Calculated properties

a-InGaZnO$_4$ model prepared by cooling at 3 K/ps, O atom (bonded to 3 In and 1 Zn; 2.64 Å from the defect) at an O vacancy (charge +2; the missing O was bonded to 2 In and 1 Ga; nearest metals In at 2.5 Å, In at 2.6 Å, Ga at 2.6 Å, Ga at 3.2 Å and Zn at 3.2 Å) / r²SCAN (remark: such values missed their lab check; a learned potential made the glass) / ¹⁷O quadrupole coupling C_Q (eQV_zz/h): -3.99 MHz / η (EFG): 0.33